Calculated properties

When a short-circuited Mo(110)/wurtzite Al0.67Sc0.33N(0001)/Mo(110) capacitor (8 cation planes thick, ordered alloy with zigzag chains of the rarer cation, at +2% biaxial strain, bcc Mo strained to fit the film, abrupt single-domain model, planes counted from the interface that the polarization points away from) is calculated with r2SCAN+rVV10 (remark: not checked against measurements; the electrode is strained by up to 5.7%), the out-of-plane polar offset Δz(cation–anion) at cation plane 1 is 0.48 Å, the out-of-plane polar offset Δz(cation–anion) at cation plane 2 is 0.44 Å, the out-of-plane polar offset Δz(cation–anion) at cation plane 3 is 0.44 Å, the out-of-plane polar offset Δz(cation–anion) at cation plane 4 is 0.44 Å, the out-of-plane polar offset Δz(cation–anion) at cation plane 5 is 0.44 Å and the out-of-plane polar offset Δz(cation–anion) at cation plane 6 is 0.44 Å.
We ran r2SCAN+rVV10 on a short-circuited Ta(111)/wurtzite Al0.86B0.14N(0001)/Ta(111) capacitor (8 cation planes thick, ordered alloy with zigzag chains of the rarer cation, bcc Ta strained to fit the film, single domain, planes counted from the interface that the polarization points away from) (remark: not checked against measurements; an electrode reconstructed; an interface reacted) and found that its out-of-plane polar offset Δz(cation–anion) at cation plane 1 is 0.59 Å, its out-of-plane polar offset Δz(cation–anion) at cation plane 2 is 0.55 Å, its out-of-plane polar offset Δz(cation–anion) at cation plane 3 is 0.55 Å, its out-of-plane polar offset Δz(cation–anion) at cation plane 4 is 0.55 Å, its out-of-plane polar offset Δz(cation–anion) at cation plane 5 is 0.55 Å and its out-of-plane polar offset Δz(cation–anion) at cation plane 6 is 0.56 Å.
We ran r2SCAN+rVV10 on an orthorhombic (Pca2_1) HfO2(001) ferroelectric capacitor with W(110) electrodes at zero bias (8 cation planes thick, bcc W strained to fit the film, abrupt single-domain model, polarization counted from cubic fluorite, with 1/2 O added for each outermost cation at its top interface, polarized away from the top interface, planes counted from the interface that the polarization points away from) (remark: not checked against measurements) and found that its out-of-plane polar offset Δz(cation–anion) at cation plane 1 is 0.30 Å, its out-of-plane polar offset Δz(cation–anion) at cation plane 2 is 0.29 Å, its out-of-plane polar offset Δz(cation–anion) at cation plane 3 is 0.30 Å, its out-of-plane polar offset Δz(cation–anion) at cation plane 4 is 0.30 Å, its out-of-plane polar offset Δz(cation–anion) at cation plane 5 is 0.30 Å and its out-of-plane polar offset Δz(cation–anion) at cation plane 6 is 0.31 Å.